Simulation summary

r2SCAN+U gives Pb2ZnMoO6 in Imm2 a modulus of rigidity (G) of 27.1 GPa and an elastic modulus of 70.8 GPa.
r2SCAN+U gives KCoPt2O6 in P-31m (temperature: 300) a phonon thermal conductivity κ_ph in the direction where it is highest, from the Boltzmann equation with r2SCAN+U at 300 K of 30.67 W/mK, an orientation-averaged κ_ph at 300 K with all elements monoisotopic (Boltzmann transport, r2SCAN with a Hubbard U correction) of 21.06 W/mK, a four-phonon scattering fraction for heat-carrying modes at 300 K from the Boltzmann transport equation with r2SCAN+U of 10.0 %, a phonon mean free path at 50% cumulative lattice thermal conductivity at 300 K (BTE, r2SCAN+U) of 68.9 nm, a κ_ph,a (300 K, r2SCAN+U BTE) of 30.67 W/mK and a lattice thermal conductivity along the b axis at 300 K (BTE, r2SCAN+U) of 30.67 W/mK.
HSE06 gives K2PdTe in Cmcm a calculated band-gap energy of 1.59 eV.
HSE06 predicts that Cu9Cd3SnSb3Se13 in R3 has a magnetization M of 0.00 μB/atom.